Calculated properties

With PBE, we obtain for a (010)-oriented PtPdSi2 surface [P2_1/m] (d_slab = 5.4 Å) a γ_surf of 1.3 J m-2. Calculations on a neutral vacant tellurium site (Va_{Te}) in rock-salt GaTe (gallium-rich, 32 atoms/cell) with PET-OMat-S (machine-learned potential) yield an E_f of 0.6 eV. With PET-OMat-S (machine-learned potential), we obtain for Fe2Ni3 [C2/m] an incompressibility of 158 GPa. With GFN1-xTB (tight binding), we obtain for GeSi3C3Sn [P3m1] (under -1.5% of biaxial strain in the (0001) plane (on the ordered crystal's own axes)) a near-Fermi-level density of states (DOS, window half-width ≈ 0.4 eV) of 0.223 states/eV per atom. Calculations on GeSnSiN4 [I2_12_12_1] with PBEsol (remark: doubtful: the cell and its end members may not have kept one structure) yield an alloy formation enthalpy from the I-42d parent compounds GeSi2N4 and GeSn2N4 of 18.53 meV atom⁻¹. With RPBE+D3, we obtain for a (111)-oriented LaB6 surface [Pm-3m] (d_slab = 11.9 Å) a computed bandgap energy of 0.0 eV. Calculations on galena (PbS) [Fm-3m] with PBEsol yield an incompressibility of 61 GPa. Measurements on PbS (Fm-3m) find a bulk modulus of 58.6 GPa (galena, 298 K, adiabatic, from single-crystal constants). With PBEsol, we obtain for a (010)-oriented ordered In0.6Al0.4P0.4As0.6 surface [Cm] (d_slab = 6.2 Å) a VBM depth below vacuum of 5.3 eV. With PET-OMAD-S (machine-learned potential), we obtain for a neutral N interstitial in V2H [I41/amd] (24-atom cell, H-rich) an E_f of -3.0 eV. With PET-MAD-S 1.6 (machine-learned potential), we obtain for lead at the indium position (Pb_{In}) in ordered In0.75Ga0.25N [P-43m] (substitution level 1/12) a substitution energy E_sub of 1.6 eV. With r²SCAN, we obtain for a (001)-oriented rutile TiO2 surface (d_slab = 5.8 Å) a γ_surf of 1.2 J m-2. As measured, TiO2 (rutile, P42/mnm) has a mean surface energy of 2.2 J/m² (calorimetry). With PET-OMAD-S (machine-learned potential), we obtain for a (100)-oriented K5Ca2Bi3 surface [I4/mmm] (d_slab = 8.5 Å) a γ_surf of 0.3 J m-2.